Calculations on the gas-phase oxidative addition Rh(acac)(CO) + NH3 → RhH(acac)(NH2)(CO) (acac: acetylacetonate) with PBE0-D3(BJ)//ωB97X-D3(BJ) (remark: the same calculation in ωB97M-V missed its lab check on transition metals' reaction enthalpies; a species has a lower, rearranged form) yield a 298 K reaction enthalpy of -33.6 kJ mol⁻¹.

With PW6B95-D3(BJ)//ωB97X-D3(BJ), we obtain for the gas-phase reaction in which H₂O adds oxidatively to the acetylacetonato complex Ir(acac)(CO) to produce IrH(acac)(OH)(CO) (acac: acetylacetonate) (remark: the same calculation in ωB97M-V missed its lab check on transition metals' reaction enthalpies) a 298 K reaction enthalpy of -107.7 kJ mol⁻¹.

Calculations on the gas-phase reaction SiH2(CH3)2 → Si(CH3)2 + H2 with optB88-vdW//PBE0-D3(BJ) (remark: not checked against measurements) yield a ΔH_298K of reaction of 219.3 kJ mol⁻¹.

With PW6B95-D3(BJ)//ωB97X-D3(BJ), we obtain for the gas-phase addition of HCHO to MoO₂F₂ to form Mo(HCOO)(OH)F₂ (remark: not checked against measurements) a 298 K reaction enthalpy of -28.3 kJ mol⁻¹.

With r2SCAN-D4//PBE0-D3(BJ), we obtain for the gas-phase reaction AlEt2Cl + H2O → AlEt2(OH) + HCl (remark: not checked against measurements) a ΔH_298K for the reaction of 31.0 kJ mol⁻¹.

Calculations on gas-phase HI activation by Mo(CO)₅ through oxidative addition to yield MoHI(CO)₅ with PW6B95-D3(BJ)//ωB97X-D3(BJ) (remark: the same calculation in ωB97M-V missed its lab check on transition metals' reaction enthalpies) yield a 298 K reaction enthalpy of -94.4 kJ mol⁻¹.

Calculations on the gas-phase reaction AlMe2(iPr) → AlHMe2 + propene with r2SCAN-D4//PBE0-D3(BJ) (remark: not checked against measurements) yield a ΔH_298K for the reaction of 102.7 kJ mol⁻¹.

Calculations on the gas-phase reaction AsH2(SiMe3) → AsH + SiHMe3 with ωB97M-V//PBE0-D3(BJ) (remark: not checked against measurements) yield a ΔH_298K for the reaction of 180.2 kJ mol⁻¹, a reaction Gibbs energy, Δ_rG, at T = 298 K and p = 1 bar of 140 kJ mol⁻¹, a reaction Gibbs energy, Δ_rG, at T = 500 K and p = 1 bar of 112 kJ mol⁻¹ and a reaction Gibbs energy, Δ_rG, at T = 700 K and p = 1 bar of 85 kJ mol⁻¹.

With PBE0-D3(BJ)//ωB97X-D3(BJ), we obtain for the gas-phase protolysis TiF4 + N2H4 → Ti(NH2NH)F3 + HF (remark: the same calculation in ωB97M-V missed its lab check on transition metals' reaction enthalpies) a 298 K reaction enthalpy of 43.5 kJ mol⁻¹.

With PBE0-D3(BJ), we obtain for the gas-phase reaction cyclo[CH(CH3)CH2CH2CH2CH2CH2] → cyclo[CH2CH2CH2CH2CH2CH] + CH3 a ΔH_298K of reaction of 359.3 kJ mol⁻¹ and a molar reaction entropy at 298 K, 1 bar of 178 J/(mol K).

With PBE0-D3(BJ), we obtain for the gas-phase reaction Zr(OMe)3(OEt) → Zr(OH)(OMe)3 + C2H4 (remark: not checked against measurements) a ΔH_298K for the reaction of 76.4 kJ mol⁻¹ and a ΔS of reaction at T = 298 K and p = 1 bar of 169 J/(mol K).

Calculations on the gas-phase reaction RuCp2 + H2 → RuCpH + CpH with ωB97M(2)//PBE0-D3(BJ) (remark: not checked against measurements) yield a ΔH_298K for the reaction of 392.3 kJ mol⁻¹.

With ωB97M(2)//PBE0-D3(BJ), we obtain for the gas-phase reaction Al(CH3CH(CH2)CH3)2(CH3) → Al(CH3CH(CH2)CH3)(CH3)2 + CH3CHCH2 (remark: not checked against measurements) a ΔH_298K of reaction of 80.2 kJ mol⁻¹.

With CCSD(T)//ωB97X-D3(BJ), we obtain for gas-phase ligand exchange between MoF₅ and Al(CH₃)₃ to form Mo(CH₃)F₄ and Al(CH₃)₂F (remark: not checked against measurements) a 298 K reaction enthalpy of -133.1 kJ mol⁻¹.

Calculations on the gas-phase reaction Al(CH3CH(CH2)CH3)2Cp → AlCp + CH3CH(CH3)CH2CH2CH(CH3)CH3 with optB88-vdW//PBE0-D3(BJ) (remark: not checked against measurements) yield a ΔH_298K of reaction of 26.2 kJ mol⁻¹.

With ωB97M(2)//PBE0-D3(BJ), we obtain for the gas-phase reaction MgEt2 → MgHEt + C2H4 (remark: not checked against measurements) a ΔH_298K for the reaction of 96.0 kJ mol⁻¹.